Zr4Al3C6 [P63/mmc], under uniaxial strain of +3% in the [0001] direction, other dimensions fixed | LDA | density of states within about 0.4 eV of the Fermi level 0.102 states/eV per atom
Pb8S2Se3Te3 [Pmm2] | PBE | longest distance from Te to its first shell of neighbours 3.485 Å
rock-salt HfN [Fm-3m] | PW91 (remark: without LO-TO splitting) | highest zone-center phonon frequency 485 cm⁻¹
Li4AgF5 [R-3m] | PBE | mean electron effective mass 1.65 electron masses
Sn3Si5 [C2/c], -3.6% uniaxial strain along [100] | PET-OMat-S (machine-learned potential) | volume 25.1 Å³ per atom
Nd3Fe2Ga2 [Pnma] | PBE | volume 22.1 Å³ per atom
ScGe2SbTe5 [P3m1] | HSE06 | calculated smallest direct gap 0.631 eV
PbNiAsO4 [P-1] | r2SCAN | largest spin moment on one atom 1.030 μB